Computed values

2H-AlN, B–Y complex (BAl–YAl), charge +1, spin 1/2, about Cs symmetry, nucleus: Al with 4 N at 1.85 to 1.91 Å, 1.91 Å from the atom with the most spin, mean of 2 alike
functional: PBEsol on HSE06 geometries
remark: the sign means little, as η is near 1
aluminum-27 nuclear quadrupole coupling eQV_zz/h: 4.27 MHz